formula & space group & method & result \\
\hline
C$_4$H$_6$Ag$_2$F$_6$O$_7$S$_2$ & P-1, triclinic & r2SCAN+rVV10 shifted to the HSE06 gap & photon energy hν at the 1 per micron onset of direct absorption 5.61 eV; theoretical optical absorption onset relative to E$_g$ 0.84 eV; photon energy hν at the 10 per micron onset of direct absorption 7.34 eV; 589 nm absorption coefficient due to k-conserving transitions 0.00 per μm; η$_{max}$ of an ideal 0.5 μm thick solar cell (direct transitions only) 0.0 % \\
SrSn$_5$Te$_6$ & C2/m, monoclinic & HSE06 & theoretical minimum vertical gap between the valence and conduction bands 0.67 eV; theoretical band gap in the presence of spin-orbit coupling 0.51 eV; theoretical spin-orbit-corrected direct band-gap energy 0.51 eV \\
GaAlO$_3$ & Pna2$_1$, orthorhombic & r2SCAN & electron density-of-states effective mass 0.34 mₑ; effective density of states in the conduction band at room temperature 4.9e+18 cm⁻³; E$_{CB2}$ − E$_{CB1}$ 2.15 eV; hole mass 12 mₑ; valence-band density-of-states effective mass 13 mₑ; effective density of states at the valence band edge at room temperature 1.2e+21 cm⁻³ \\
La2PdAs & Cmcm & r2SCAN+rVV10 & reflectivity at 450 nm 37 %; reflectivity at 550 nm 40 %; reflectivity at 633 nm 37 %; reflectivity at 650 nm 38 % \\
LaAg$_2$Zn$_3$ & Cmcm, orthorhombic & r2SCAN & average QTAIM charge of La 1.49 e; average QTAIM charge of Ag -0.56 e; average QTAIM charge of Zn -0.12 e \\
cubic antiperovskite Mn$_3$CuN & - & r2SCAN & reflectance trough wavelength 450 nm; reflectivity at the bottom of the spectral dip 39 % \\
Bi$_5$Ru$_2$O$_{12}$ & C2/m, monoclinic & r2SCAN & O 2p electron count per atom (filled states) 4.9; mean energy of the filled oxygen 2p states measured from the valence band edge -3.55 eV \\
Y2MgHfN & P4/mmm & r2SCAN & reflectance trough wavelength 520 nm; reflectivity at the bottom of the spectral dip 44 % \\